Computed values

reaction Rh(acac)(CO)2* → Rh(CH3C(O)CHC(CH2)O)(CO)2* + H* on Rh(211) precovered with 5.6 Al per nm², 1.78 nm² cell, acac: acetylacetonate; rev-vdW-DF2; length of the breaking C-H bond in the transition state: 1.63 Å; imaginary frequency of the transition state (magnitude, rigid slab): 879 cm-1; net adsorbate charge at the transition state from Bader analysis: -2.21 e; zero-point vibrational energy correction to the forward reaction barrier: -0.19 eV
the reaction cod* + O* → cyclo[CCH2CH2CHCHCH2CH2CH]* + OH* on Ir(100), cod: 1,5-cyclooctadiene; rev-vdW-DF2; length of the breaking C-H bond in the transition state: 1.37 Å; H–O distance in the transition state, forming bond: 1.25 Å; imaginary frequency of the transition state (magnitude, rigid slab): 1495 cm-1; net adsorbate charge at the transition state from Bader analysis: -0.74 e; zero-point vibrational energy correction to the forward reaction barrier: -0.14 eV